With PBEsol+D3(BJ), we obtain for MgCd3SeTe3 (P3m1) (remark: doubtful: it includes the strain energy of another functional's geometry) a heat of formation of -0.42 eV atom⁻¹.
Calculations on YCuSe2 (C2/m) with PBEsol yield a bulk modulus of 58 GPa.
Calculations on Pb4 S1 Se3 (P4/mmm) with r²SCAN (remark: doubtful: it includes the strain energy of another functional's geometry) yield a heat of formation of -0.69 eV atom⁻¹.
Calculations on Al1 Co4 Ni3 (P4/mmm) with LDA (VWN) yield a net spin moment of 0.93 μ_B/atom.
With PBEsol, we obtain for TaV2Mo3 (I4/mmm) (on the lattice of TaNb2Mo3) an average DOS within approximately ±0.4 eV of the Fermi level of 0.967 states/eV per atom.
Calculations on BaPb2Ag3O6 (C2/m) with HSE06 yield a calculated band gap of 0.00 eV.
With PBEsol, we obtain for SnGe (C2/m) an average DOS within approximately ±0.2 eV of the Fermi level of 0.039 states/eV per atom.
With r²SCAN, we obtain for Al1 Co8 Ga4 Mn3 (Pm3̄m) an atomic volume of 11.6 Å³/atom.
With r2SCAN+D3(BJ), we obtain for C₁₂H₈AgN₅O₃ (C2) (at 4.5 GPa) (remark: doubtful) a direction-averaged hole mass m_h (harmonic mean) of 3.901 m0.
With PBEsol+DMFT, we obtain for B2 Co9 Ge4 (I4̄2m) (+1.5% [001] uniaxial strain) a calculated band gap of 0.00 eV.
With SevenNet-0 (machine-learned potential), we obtain for Cu5 Ni3 (Cmmm) (remark: without LO-TO splitting) a maximum zone-center phonon frequency (no LO-TO splitting) of 252 cm^-1.
With WC, we obtain for Ba3 Se4 Zn1 (R3̄c) (+1.6% [0001] uniaxial strain) a total energy per atom referenced to zero strain of 1.402 meV/atom and a uniaxial stress σ (positive in tension) of 0.900 GPa.
Calculations on Al2 Cd2 Y1 (I4/mmm) with PBEsol yield an average DOS within approximately ±0.2 eV of the Fermi level of 0.243 states/eV per atom.
With rMS-RPBEl, we obtain for Ge1 Ni6 Pt1 (P6̄m2) (FM state) (remark: doubtful: it includes the strain energy of another functional's geometry) a heat of formation of -0.15 eV atom⁻¹.
Calculations on Au4 Ca3 Sc1 (P4/mmm) with HSE06 (remark: doubtful: it includes the strain energy of another functional's geometry) yield a heat of formation of -0.75 eV atom⁻¹.
With PBEsol, we obtain for AgCu2GaTe4 (I-42m) (+1% biaxial strain in the (001) plane) an average DOS within approximately ±0.2 eV of the Fermi level of 0.571 states/eV per atom, a total energy per atom referenced to zero strain of 0.596 meV/atom and an average in-plane stress (tensile positive) of 0.459 GPa.